Calculations on Ba3Fe2PbO9 [P-3m1, #164] with r2SCAN meta-GGA yield a unit cell dimension a of 5.724 angstrom and a lattice parameter c of 7.029 angstrom. With WC, we obtain for YCuSe2 [P2/m, #10] an electron effective mass of 0.32 mₑ. Calculations on MgAu2Bi [P4/mmm, #123] with GGA-PBEsol yield an enthalpy of formation of -0.29 eV/atom. Calculations on Ba2AuN [R3m, #160] with SevenNet-l3i5 (machine-learned potential) yield a bulk modulus K of 37 GPa. Calculations on indium substituting for niobium in L10 NbIr (sublattice concentration 1/16) with r2SCAN meta-GGA yield an energy of substitution of 0.97 eV. With r2SCAN+SOC, we obtain for MgAuZn2 [I-4m2, #119] (remark: doubtful: it includes the strain energy of another functional's geometry) an enthalpy of formation of -0.26 eV/atom. Calculations on Mn substituting for Si (next to 3 Ge and 1 Sn) in Sn5Ge4Si3 [P3m1] (1 in 9) with r2SCAN+rVV10 (remark: doubtful: the moment doesn't fit the electron count, so bands are partly filled on this k-mesh) yield a total spin magnetic moment of the cell of 3.667 μ_B and a maximum spin magnetic moment on a single atom of 4.088 μ_B. With HSE06 hybrid DFT, we obtain for a neutral Se-on-Te antisite (site 2 of 3) in Cd6S2SeTe3 [P3m1] (36-atom cell) a theoretical widest DOS gap near the Fermi level EF of 0.920 eV and a theoretical gap between the highest occupied and lowest unoccupied levels of 0.920 eV. With BLYP, we obtain for the (100) facet of Fe3Co2Pt4 [C2/m, #12] (thickness t = 7.9 Å) a density of electronic states g(E) within roughly 0.2 eV on either side of the Fermi level of 0.985 states/eV per atom, a spin polarization near the Fermi level of -56.77 % and a maximum spin magnetic moment on a single atom of 3.101 μ_B. Calculations on a neutral B-on-Al antisite in Mg3AlB8 [P6/mmm] (48-atom cell, from the pure elements) with optB88-vdW (remark: doubtful: it includes the strain energy of another functional's geometry) yield a ΔEf of 2.87 eV. Calculations on HfSnGe2O8 [Cmmm] with SevenNet-0 (machine-learned potential) yield a G_VRH of 104.3 GPa, a polycrystalline Young's modulus (Hill) of 266.4 GPa, a Hill-averaged Poisson ratio of 0.277, a speed of sound (longitudinal, polycrystalline) of 6.919 km s⁻¹, a polycrystalline transverse sound velocity of 3.840 km s⁻¹ and a Debye temperature (elastic) of 569.8 K. Calculations on a neutral missing aluminum atom (13-fold site) in CoAl4 [I4/mmm, #139] (Co-rich case, periodic cell with 25 atoms) with r2SCAN meta-GGA yield a ΔEf of 2.03 eV. Calculations on Mg substituting for W in WV2O6 [P42/mnm] (1 in 4) with HSE12s yield a total spin magnetic moment of the cell of 12 μ_B and a maximum spin magnetic moment on a single atom of 1.634 μ_B. Calculations on the (110) surface of RhNiCuZn [F-43m] (10.2 Å film) with r2SCAN+rVV10 (remark: doubtful: the cells may be in different spin or electronic states, so their differences needn't come from the stated change) yield a WF of 5.00 eV. Calculations on a substitutional beryllium atom in bcc iron [Im-3m, #229] (sublattice concentration 1/32) with GGA-PBEsol yield a density of electronic states g(E) within roughly 0.4 eV on either side of the Fermi level of 0.936 states/eV per atom, a spin polarization near the Fermi level of 30.55 %, a total spin magnetic moment of the cell of 65.96 μ_B and a maximum spin magnetic moment on a single atom of 2.232 μ_B. Calculations on AlB2-type BaGa2 with WC yield an atomic volume of 28.2 Å3/atom. With HSE06 hybrid DFT, we obtain for the (110) facet of NH4At [P-43m, #215] (thickness t = 12.3 Å) an EA of 2.26 eV. Calculations on neutral oxygen at an interstitial site in Nb4Pt5Ge5 [P1, #1] (28-atom supercell) with r2SCAN meta-GGA yield a largest displacement of a host atom of 1.762 angstrom. With GGA-PBEsol, we obtain for the (101) facet of Au2SiTe4 [I-42m, #121] (thickness t = 10.4 Å) an E_surf of 0.27 J m⁻². Calculations on ScCu2Si [Cmcm, #63] with r2SCAN meta-GGA yield an atomic volume of 14.5 Å3/atom. Calculations on ordered TaPtSi0.25Ge0.75 [Pm, #6] with r2SCAN meta-GGA yield a density of electronic states g(E) within roughly 0.4 eV on either side of the Fermi level of 0.457 states/eV per atom and an alloy formation enthalpy from the Pnma parent compounds TaPtSi and TaPtGe of -5.221 meV per atom. With r2SCAN meta-GGA, we obtain for ordered Cd0.75Hg0.25S0.25Se0.75 [Amm2, #38] an orientationally averaged effective hole mass (harmonic average) of 0.165 mₑ, a G_VRH of 15.17 GPa, a polycrystalline Young's modulus (Hill) of 41.57 GPa, an alloy formation enthalpy from the Amm2 parent compounds Cd4SSe3 and Hg4SSe3 of 7.042 meV per atom, a Hill-averaged Poisson ratio of 0.370 and a speed of sound (longitudinal, polycrystalline) of 3.520 km s⁻¹. With r2SCAN meta-GGA, we obtain for phosphorus substituting for carbon (site 2 of 2) in Zr8C3N2 [C2/m, #12] (sublattice concentration 1/6) a unit cell dimension a of 11.53 angstrom, a b of 6.670 angstrom, a lattice parameter c of 5.785 angstrom, a mean dopant-site bond length (CN = 6) of 2.444 angstrom and a relative change in volume per atom of 2.559 %. With r2SCAN meta-GGA, we obtain for platinum substituting for iridium in IrCoCu2Al6 [P3m1, #156] (sublattice concentration 1/4) a density of electronic states g(E) within roughly 0.4 eV on either side of the Fermi level of 0.245 states/eV per atom.